Computed values

When a (100)-oriented surface of intermetallic Cs5Bi4 in C2/m, no. 12 is calculated with r2SCAN+rVV10, the work function is 1.94 eV.

We ran r2SCAN meta-GGA on a (131)-oriented surface of samarium nickel silicide SmNiSi3 in Cmmm, no. 65 (treated as non-magnetic) and found that its work function is 3.90 eV.